Formula, Case, Theory, Remark, Result
a-Ga2O3, "Ga atom (bonded to 4 O; 3.29 Å from the defect) at interstitial H (charge -1; as H on metal; nearest metals Ga at 1.6 Å, Ga at 2.8 Å, Ga at 2.9 Å, Ga at 3.0 Å and Ga at 3.2 Å)", r²SCAN, such values missed their lab check; a learned potential made the glass; usually not the lowest form at this charge, quadrupole interaction constant C_Q of the ⁷¹Ga nucleus 22.2 MHz; asymmetry parameter η of the electric field gradient tensor 0.68
amorphous In-Ga-O with In:Ga = 1:5, "Ga atom (bonded to 4 O at 1.80 to 1.93 Å), quenched, defect-free, sample ID 4", r²SCAN, such values missed their lab check; a learned potential made the glass, quadrupole interaction constant C_Q of the ⁷¹Ga nucleus 33.6 MHz; asymmetry parameter η of the electric field gradient tensor 0.55
amorphous In-Ga-Zn-O (In:Ga:Zn = 1:4:1), "Ga atom (bonded to 4 O; 3.86 Å from the defect) at interstitial H (charge -1; as a hydroxyl; nearest metals Ga at 2.5 Å, In at 2.7 Å, In at 2.8 Å, In at 3.2 Å and Ga at 3.2 Å)", LAK on r²SCAN geometries, "such values missed their lab check; a learned potential made the glass; metals trap two of the electrons, and in HSE06 such forms are almost never as stable as charge +1", quadrupole interaction constant C_Q of the ⁷¹Ga nucleus 13.9 MHz
amorphous Ga-Zn-O with Ga:Zn = 5:1, "Ga atom (neighbours O at 1.87, 1.95, 2.00 and 2.02 Å; H at 1.69 Å; nearest metal Ga at 2.99 Å; 1.69 Å from the defect) at an O vacancy holding two H (charge 0; as two H on metals; the missing O was bonded to 2 Ga and 1 Zn; nearest metals Ga at 1.7 Å, Ga at 1.9 Å, Zn at 2.0 Å, Ga at 3.0 Å and Ga at 3.2 Å)", HSE06 on r²SCAN geometries, such values missed their lab check; a learned potential made the glass, quadrupole interaction constant C_Q of the ⁷¹Ga nucleus 18.1 MHz; asymmetry parameter η of the electric field gradient tensor 0.71
amorphous Ga-Zn-O with Ga:Zn = 2:1, "Ga atom (bonded to 4 O; 1.74 Å from the defect) at an O vacancy with one H 3.4 Å away (charge +1; as H on metal; the missing O was bonded to 2 Ga and 1 Zn; the metals nearest to the vacant site are Ga at 1.7 Å, Ga at 2.0 Å, Zn at 2.1 Å, Ga at 3.3 Å and Zn at 3.4 Å)", LAK on r²SCAN geometries, such values missed their lab check; a learned potential made the glass, quadrupole interaction constant C_Q of the ⁷¹Ga nucleus -21.2 MHz